Computed values

## AgCuNiSn (space group R-3m), neutral Ni vacancy, 32-atom cell, from the pure elements
r2SCAN meta-GGA results
E$_{form}$: -0.11 eV

## UCoGa$_{5}$ (space group P4/mmm, #123), neutral missing Ga atom (v$_{\mathrm{Ga}}$) (12-fold site), 28-atom cell, from the pure elements
mBEEF results
remark: doubtful: it includes the strain energy of another functional's geometry
E$_{form}$: 2.05 eV

## Cs$_{2}$HfF$_{4}$Cl$_{2}$ (space group C2/m, #12), neutral missing Cl atom (v$_{\mathrm{Cl}}$), 36-atom cell, from the pure elements
TM results
remark: doubtful: it includes the strain energy of another functional's geometry
E$_{form}$: 4.58 eV

## Ga$_{7}$P$_{4}$AsSb$_{2}$ (space group Cm, #8), neutral As-on-Sb antisite defect (As$_{\mathrm{Sb}}$) (site 2 of 2), 28-atom cell, from the pure elements
MS0 results
remark: doubtful: it includes the strain energy of another functional's geometry
E$_{form}$: -0.63 eV